We ran DFT (PBEsol) on the Nd-Cu-In compound NdCuIn$_{3}$ [I4mm] and found that its mean atomic volume is 23.0 Å³ per atom.